r2SCAN on HSE06 geometries run on 4H-SiC (space group P63mc), Mg on Si's site next to interstitial O, 4H polytype, charge -1, spin 1/2, on the quasi-cubic site of Si, about Cs symmetry, nucleus: Si with 1 O at 1.63 Å and 3 C at 1.84 to 1.85 Å, 2.63 Å from the atom with the most spin finished: N↑ − N↓ in the atom's Voronoi cell = 0.015 electrons
transition-state theory with Eckart tunneling on PBE0-D3(BJ)//ωB97X-D3(BJ) run on the gas-phase protolysis GaF2I + HI → GaFI2 + HF (remark: the same calculation in ωB97M-V missed its lab check on rates; overstated, as the saddle lies below the reactants) finished: log10 of the bimolecular rate constant in cm³/(molecule·s) at 100 °C (high-pressure limit) = -10.1, log10 of the bimolecular rate constant in cm³/(molecule·s) at 200 °C (high-pressure limit) = -10.7, log10 of the bimolecular rate constant in cm³/(molecule·s) at 300 °C (high-pressure limit) = -11.1, log10 of the bimolecular rate constant in cm³/(molecule·s) at 400 °C (high-pressure limit) = -11.3
BEEF-vdW on rev-vdW-DF2 geometries run on adsorbate-free Pt(111) surface, ordered monolayer of the alkyne C6H10 (R-C≡CH → RCC* + ½ H2, R = butyl), 4.28 molecules/nm², 2 per cell (remark: not checked against measurements) finished: bare-surface work function Φ_0 = 5.92 eV
PBE0-D3(BJ)/SMD//B3LYP-D4 run on Si–O bond scission in Si(OH)₃-OSi(OSiH₃)₃, a molecular model of SiO₂, via acidic hydrolysis with H₃O⁺ in water, extra explicit waters: 3, etchant: 1 M, mechanism: associative (remark: this method missed its lab check; the change with temperature is unreliable; probably too high, as the hydronium must stay beside the bond) finished: log10 of the Eyring rate constant per bond (s⁻¹) at 80 °C and 1 M etchant = -2.0, log10 of the Eyring rate constant per bond (s⁻¹) at 160 °C and 1 M etchant = -1.3